First-principles data

Mn$_4$Cr$_2$GeSiC$_2$ in Amm2, orthorhombic; r²SCAN; maximum local magnetic moment 2.59 Bohr magnetons; magnetic polarization J 0.00 T; modulus of the electron spin polarization P(E$_F$) 2 %; energy advantage of parallel spin alignment over the best alternative arrangement -4 meV per magnetic atom
CuFeRh2O5 in P-6m2; HSE06 (remark: the magnetic order is undecided); maximum local magnetic moment 3.72 Bohr magnetons; magnetic polarization J 0.00 T; energy advantage of parallel spin alignment over the best alternative arrangement -303 meV per magnetic atom
copper metastannate in P-1, triclinic; r2SCAN+U; maximum local magnetic moment 0.71 Bohr magnetons; magnetic polarization J 0.00 T; energy advantage of parallel spin alignment over the best alternative arrangement -7 meV per magnetic atom
NiNb2F12 in R-3; r2SCAN+U+rVV10 (remark: the magnetic order is undecided); maximum local magnetic moment 1.76 Bohr magnetons; magnetic polarization J 0.12 T; energy advantage of parallel spin alignment over the best alternative arrangement -0.2 meV per magnetic atom
MnHgS$_2$ in R3m, rhombohedral; r²SCAN; maximum local magnetic moment 4.18 Bohr magnetons; magnetic polarization J 0.00 T; energy advantage of parallel spin alignment over the best alternative arrangement -81.4 meV per magnetic atom
V$_2$SnO$_4$ in P2$_1$/c, monoclinic; r2SCAN+U+rVV10; maximum local magnetic moment 1.50 Bohr magnetons; magnetic polarization J 0.00 T; energy advantage of parallel spin alignment over the best alternative arrangement -3.4 meV per magnetic atom
FeScRuO5 in P21/c; r2SCAN+U; maximum local magnetic moment 3.69 Bohr magnetons; magnetic polarization J 0.00 T; energy advantage of parallel spin alignment over the best alternative arrangement -116 meV per magnetic atom
La5YGe4 in P1; r²SCAN (remark: the magnetic order is undecided); maximum local magnetic moment 0.06 Bohr magnetons; magnetic polarization J 0.00 T; modulus of the electron spin polarization P(E$_F$) 1 %
neltnerite (Mn$_6$CaSiO$_{12}$); r2SCAN+U; maximum local magnetic moment 3.43 Bohr magnetons; magnetic polarization J 1.31 T; energy advantage of parallel spin alignment over the best alternative arrangement 19 meV per magnetic atom
NiSHBr in Pmn2$_1$, orthorhombic; r2SCAN+rVV10; maximum local magnetic moment 1.41 Bohr magnetons; magnetic polarization J 0.00 T; energy advantage of parallel spin alignment over the best alternative arrangement -114 meV per magnetic atom
Fe3As4 in C2/m; r2SCAN+rVV10; maximum local magnetic moment 1.90 Bohr magnetons; magnetic polarization J 0.00 T; modulus of the electron spin polarization P(E$_F$) 0.00 %; energy advantage of parallel spin alignment over the best alternative arrangement -49.4 meV per magnetic atom
Ru$_3$CrSi$_4$ in P2$_1$, monoclinic; r²SCAN; maximum local magnetic moment 2.23 Bohr magnetons; magnetic polarization J 0.00 T; modulus of the electron spin polarization P(E$_F$) 0.00 %; energy advantage of parallel spin alignment over the best alternative arrangement -32.2 meV per magnetic atom
ReW$_2$CrBaNa$_3$O$_{12}$ in P2/c, monoclinic; r2SCAN+U; maximum local magnetic moment 2.37 Bohr magnetons; magnetic polarization J 0.00 T; energy advantage of parallel spin alignment over the best alternative arrangement -107.6 meV per magnetic atom
VZn$_3$O$_5$ in P2$_1$, monoclinic; r2SCAN+U (remark: the magnetic order is undecided); maximum local magnetic moment 0.75 Bohr magnetons; magnetic polarization J 0.00 T; energy advantage of parallel spin alignment over the best alternative arrangement 0.0 meV per magnetic atom
CoCuF$_3$ in P-1, triclinic; r2SCAN+U; maximum local magnetic moment 2.64 Bohr magnetons; magnetic polarization J 0.00 T; modulus of the electron spin polarization P(E$_F$) 0.00 %
HfCaO in Cm, monoclinic; r²SCAN; maximum local magnetic moment 0.20 Bohr magnetons; magnetic polarization J 0.00 T; modulus of the electron spin polarization P(E$_F$) 0.00 %; energy advantage of parallel spin alignment over the best alternative arrangement -8 meV per magnetic atom